Calculated properties

amorphous Ga-Zn oxide (Ga:Zn = 1:1), O atom (bonded to 1 Ga and 2 Zn; 3.36 Å from the defect) at interstitial H (charge +1; as a hydroxyl; nearest metals Ga at 2.4 Å, Zn at 2.6 Å, Ga at 3.2 Å, Zn at 3.4 Å and Zn at 3.6 Å) by LAK on r²SCAN geometries (remark: such values missed their lab check; a learned potential made the glass; includes a lasting rearrangement of the glass) => oxygen-17 quadrupolar coupling C_Q 4.08 MHz
amorphous In-Ga mixed oxide with a molar In-to-Ga ratio of 1:2, O atom (neighbours Ga at 2.09 Å (which has 5 O), In at 2.15 Å (5 O), In at 2.18 Å (6 O), In at 2.23 Å (6 O); 2.95 Å from the defect) at interstitial H (charge -1; as H on metal; nearest metals In at 1.9 Å, In at 2.0 Å, Ga at 3.2 Å, Ga at 3.2 Å and In at 3.5 Å) by HSE06 on r²SCAN geometries (remark: such values missed their lab check; a learned potential made the glass; usually not the lowest form at this charge; includes a lasting rearrangement of the glass) => oxygen-17 quadrupolar coupling C_Q 2.54 MHz, EFG asymmetry parameter η 0.86
amorphous phase of In-Ga-Zn-O with 3:2:1 cation stoichiometry, O atom (bonded to 2 In and 1 Ga; 2.89 Å from the defect) at an O vacancy with one H 2.0 Å away (charge -1; as H on metal; the missing O was bonded to 3 In and 1 Ga; the metals nearest to the vacant site are Ga at 1.8 Å, In at 1.8 Å, In at 2.2 Å, In at 2.4 Å and Ga at 3.8 Å) by HSE06 on r²SCAN geometries (remark: such values missed their lab check; a learned potential made the glass; it may ionize in a larger cell; metals trap two of the electrons, and in HSE06 such forms are almost never as stable as charge +1) => oxygen-17 quadrupolar coupling C_Q 5.31 MHz
amorphous In-Ga mixed oxide with a molar In-to-Ga ratio of 1:5, O atom (bonded to 1 In and 2 Ga at 1.84 to 2.12 Å), defect-free quenched configuration #4 by HSE06 on r²SCAN geometries (remark: such values missed their lab check; a learned potential made the glass) => oxygen-17 quadrupolar coupling C_Q 5.59 MHz